First-principles data

LAK with a full core hole on r2SCAN geometries run on amorphous InGaZnO4 quenched at 3 K/ps, O atom (neighbours In at 2.06 Å (which has 6 O), In at 2.09 Å (5 O), In at 2.13 Å (6 O)), defect-free, quenched sample 4, 1 eV broadening, energy scale calibrated to ZnO's measured peak (remark: not checked against measurements; a learned potential made the glass) finished: peak cross-section of the O K-edge absorption (1st of 3 peaks) = 0.82 Mb, peak cross-section of the O K-edge absorption (2nd of 3 peaks) = 0.80 Mb, peak cross-section of the O K-edge absorption (3rd of 3 peaks) = 0.44 Mb
r2SCAN on r2SCAN+rVV10 geometries run on Mo(110), with half a layer of O in threefold hollows (2×1), intact adsorbed Mo(CO)6, coverage 0.89 per nm² (remark: at best metastable, as a reacted form is lower) finished: work function with the adsorbate = 5.23 eV
PBEsol ΔSCF on r2SCAN+rVV10 geometries run on silylated SiO2 (α-cristobalite, (101) face) with 2.4 –OSi(CH₃)₃ and 2.4 residual OH per nm², B atom (in BCl2; bonded to 2 Cl, and to C of the surface) of reacted BCl3 (split into CH3BCl2 (with CH3 from the slab, with no bond to the surface) and Cl (on Si)), coverage 0.61 per nm² (remark: its lab check passed, but had no case like this; one of several forms of this termination; other products may be lower; less sure, as electrons probably drifted into a level that the hole pulls down) finished: core-level B 1s binding energy (from the vacuum level of the adsorbate-free surface, calibrated to one measured line) = 197.36 eV
HSE06-D3(BJ)//r2SCAN+rVV10 run on amorphous HfO2 with 6.7 F per nm², etch step *HfF4 + *O + HF(g) + HF(g) → *HfF4-F + *O-H + HF(g) (HF splitting its H-F bond over HfF4 and O, with a second HF as the proton's relay), at a site where one Hf atom starts bonded to O at 1.96, O at 2.03, O at 2.03, F at 2.16, F at 2.18, F at 2.25, F at 2.43 Å, 1.19 nm² cell (remark: not checked against measurements; a barrierless path may exist; a higher saddle may lie on the way; one patch of a glass that a learned potential made; one site of one small amorphous model; other bonds change too; the saddle covers only a later part of the step; the saddle may be that of another motion; the surface is metastable, as it has a lower form) finished: overall barrier (largest rise from any state to a later one, desorption included) = 0.87 eV